DFT results

We ran DFT-PBE on KYS₂ (R3̄m, no. 166) (+3% biaxial strain in the (0001) plane, other dimensions held) and found that its static permittivity is 14.2. We ran DFT-PBE on rock-salt NaBr and found that its static permittivity is 7.2. In the lab, NaBr (Fm-3m) shows a static permittivity of 6 (single crystal, 293 K, at 1 MHz). We ran DFT-PBEsol on wurtzite MgTe (+2% biaxial strain in the (11-20) plane, other dimensions held) and found that its static permittivity is 8.2. Experimentally, unstrained MgTe (β, wurtzite, P63mc) has a static permittivity of 6.1. We ran DFT (r2SCAN) on CsBe2BO3F2 (R32) and found that its static permittivity is 4.9. We ran PBE+D3(BJ) on ZrTiCl8 (P2) (on the lattice of HfZrCl8) and found that its static permittivity is 6.4. We ran DFT-PBE on CdPtF6 (R-3) and found that its static permittivity is 5.5. We ran DFT-PBEsol on ferroelectric LiTaO₃ and found that its static permittivity is 40.6. Experimentally, it has a static permittivity of 43 (trigonal, single crystal). We ran DFT-PBE on α-PbO2-type TiO₂ (-3% biaxial strain in the (010) plane) and found that its static permittivity is 51.8. In the lab, unstrained TiO2 (phase not stated) shows a static permittivity of 100 (typical value). We ran DFT-PBE on MgCdTe2 (R3m) (remark: doubtful) and found that its static permittivity is 9.9. When NiAs-type BaO (P63/mmc) (-0.5% biaxial strain in the (0001) plane) is calculated with DFT (r2SCAN), the static permittivity is 22.7. Experiment gives unstrained BaO (rocksalt, Fm-3m) a static permittivity of 34. When Ga₃AlN₄ (P4̄3m, no. 215) (-2% biaxial strain in the (001) plane) is calculated with DFT-PBEsol, the static permittivity is 9.6. When W₃MoS₈ (P6̄m2, no. 187) (-4.5% biaxial strain in the (0001) plane) is calculated with PBE+D3(BJ), the static permittivity is 12.0.